Task: estimate the r²SCAN+D3(BJ) result for a two-dimensional (2D) nanosheet of HfSeTe (No. 164) (3-layer-thick film).
Answer: mean nearest-neighbour distance 2.736 Å, out-of-plane distance between the outermost atoms 16.34 Å and average interlayer spacing 6.527 Å

Task: estimate the optB86b-vdW result for the CaCuAl (100) surface (No. 139) (slab thickness = 8.6 Å) (remark: doubtful).
Answer: DOS near E$_{F}$ (about ±0.2 eV) 0.493 states/eV per atom

Task: estimate the r²SCANh result for Cl substituting for O (next to 5 Li and 1 Ru) in Li3RuO4 (P2/c) (1 in 16).
Answer: computed largest energy gap near the Fermi level 1.667 eV, computed HOMO-LUMO gap 1.667 eV, M$_{tot}$ per cell 1 Bohr magnetons and largest local magnetic moment (spin contribution) 2.046 Bohr magnetons

Q: What does HSE12s+SOC give for a two-dimensional (2D) nanosheet of AgBrCl (No. 11) (2-layer-thick film)?
A: The WF is 7.1 eV.

Q: What does GGA-PBEsol give for the In$_{5}$P$_{2}$Sb$_{3}$ (010) surface (No. 71) (slab thickness = 11.5 Å)?
A: The WF is 4.3 eV.

Q: What does HISS give for Pt$_{3}$Cu$_{2}$ (No. 83)?
A: The computed band gap E$_{g}$ is 0.0 eV.

Q: What does DFT-LDA give for the Li$_{4}$SeO$_{5}$ (001) surface (No. 15) (slab thickness = 15.5 Å) (remark: doubtful: it includes the strain energy of another functional's geometry)?
A: The surface formation energy is 0.9 J/m2.

Task: estimate the r²SCAN+SOC result for Cu$_{\mathrm{Co}}$ in Co$_{2}$AlSi$_{2}$ (No. 164) (1 out of 12).
Answer: DOS near E$_{F}$ (about ±0.4 eV) 0.257 states/eV per atom

Task: estimate the GGA-PBEsol result for the Ti$_{2}$NiAl$_{3}$ (10-10) surface (No. 194) (slab thickness = 4.4 Å).
Answer: mean nearest-neighbour distance 2.507 Å, separation of the film's two opposite outermost atomic planes 3.059 Å and shortest interatomic distance 2.471 Å

Q: What does DD-RSH-CAM give for Fr2RbBiF6 (Fm-3m)?
A: The computed largest energy gap near the Fermi level is 8.629 eV and the computed HOMO-LUMO gap is 8.629 eV.

Task: estimate the r²SCAN result for the TaCrGaC (11-20) surface (No. 164) (slab thickness = 6.0 Å).
Answer: net spin moment 0.5 μB per atom

Q: What does PBEsol+DMFT give for Fe5Ga (C2/m)?
A: The highest long-lived on-site d-electron moment in the paramagnetic (PM) phase is 1.972 Bohr magnetons and the largest instantaneous d-shell moment m$_{inst}$ is 2.428 Bohr magnetons.

Q: What does GGA-PBEsol give for Li$_{2}$Mg$_{2}$BiAs (No. 115)?
A: The elastic stiffness coefficient c$_{13}$ is 23.53 GPa, the elastic stiffness coefficient c$_{33}$ is 76.22 GPa, the elastic stiffness coefficient c$_{44}$ is 30.48 GPa and the Poisson's ratio from the Hill-averaged bulk and shear moduli is 0.213.

Q: What does rev-vdW-DF2 give for a two-dimensional (2D) nanosheet of TiSn$_{2}$S$_{6}$ (No. 162) (number of layers: 1)?
A: The VBM depth below vacuum is 6.9 eV.

Q: What does r²SCAN+SOC give for MgSnP (R-3m)?
A: The mean atomic volume is 26 Å^3/atom.

Task: estimate the HSE result for Rh$_{\mathrm{Zn}}^{0}$ in CaRhZn (No. 12) (36 atoms/cell).
Answer: DOS near E$_{F}$ (about ±0.4 eV) 0.394 states/eV per atom

Q: What does r²SCAN+rVV10 give for YbAgBi (No. 186) (remark: doubtful: the average over energy may be far from the value at the Fermi level itself, and can even change the other way)?
A: The DOS near E$_{F}$ (about ±0.4 eV) is 2.780 states/eV per atom.

Task: estimate the LC-ωPBE result for Au$_{\mathrm{Mn}}$ in Sc$_{2}$MnS$_{4}$ (No. 12) (1 out of 4) (remark: doubtful).
Answer: computed largest energy gap near the Fermi level 5.051 eV and computed HOMO-LUMO gap 5.051 eV

Q: What does r²SCAN give for the (110) surface of LaY4Ag (P4/mmm) (10.1 Å film)?
A: The DOS near E$_{F}$ (about ±0.2 eV) is 1.342 states/eV per atom.

Task: estimate the HSE result for the La$_{2}$SnSe$_{5}$ (100) surface (No. 55) (slab thickness = 4.0 Å) (remark: doubtful: it includes the strain energy of another functional's geometry).
Answer: surface formation energy 0.4 J/m2

Q: What does PET-OMAD-S (machine-learned potential) give for Nb$_{\mathrm{Zr}}$ in ZrMoAl$_{6}$ (No. 123) (1 out of 4)?
A: The substitutional energy is 0.2 eV.

Task: estimate the GGA-PBEsol result for Ag substituting for Ca in BaCa2MgSi2O8 (P-3) (1 in 6).
Answer: computed largest energy gap near the Fermi level 4.227 eV and computed HOMO-LUMO gap 0.000 eV

Task: estimate the r²SCAN+D3(BJ) result for P substituting for As in TeAsI (C2/m) (1 in 12).
Answer: substitutional energy 0.5 eV

Q: What does HSE12+SOC give for the (100) surface of NbAsO$_{5}$ (niobium oxide arsenate) (No. 85) (slab thickness = 13.2 Å)?
A: The computed band gap E$_{g}$ is 4.7 eV.

Task: estimate the r²SCAN result for CeCuAl (No. 189).
Answer: largest local magnetic moment (spin contribution) 0.697 Bohr magnetons

Task: estimate the r²SCAN result for Ba$_{4}$SbBr$_{5}$ (No. 12).
Answer: ΔH$_{f}$ -2.3 eV/atom

Task: estimate the HISS result for ScNi$_{8}$Au$_{3}$ (No. 160).
Answer: DOS near E$_{F}$ (about ±0.4 eV) 0.463 states/eV per atom

Q: What does GGA-PBEsol give for V$_{\mathrm{Ge}}^{0}$ (7-fold site) in Ru$_{3}$Ge$_{7}$ (No. 229) (40 atoms/cell)?
A: The DOS near E$_{F}$ (about ±0.4 eV) is 0.406 states/eV per atom.

Q: What does DD-PBE0 give for K$_{\mathrm{Cs}}$ (18-fold site) in Cs$_{2}$PdBi$_{2}$ (No. 15) (1 out of 12)?
A: The computed largest energy gap near the Fermi level is 1.181 eV and the computed HOMO-LUMO gap is 1.181 eV.

Q: What does r²SCAN+SOC give for V$_{\mathrm{C}}^{0}$ (site 2 of 5) in Ti$_{3}$TaWC$_{5}$ (No. 160) (relative to the pure elements, supercell of 40 atoms)?
A: The energy of formation is 1.0 eV.

Task: estimate the HSE result for the (100) surface of Cd4SSe2Te (I-42m) (9.2 Å film).
Answer: mean nearest-neighbour distance 2.530 Å, separation of the film's two opposite outermost atomic planes 7.042 Å and shortest interatomic distance 2.395 Å

Q: What does HSEsol give for the (110) surface of YScN2 (I41/amd) (9.9 Å film)?
A: The computed band gap E$_{g}$ is 1.6 eV.